DFT results

(010)-oriented monoclinic ZrO2 surface in P21/c, no. 14, 7.9 Å slab by DFT (LDA) -> ionization energy 4.1 eV
PbTiBr6 in R3, sheet, 1 layer by rSCAN -> ionization energy 7.1 eV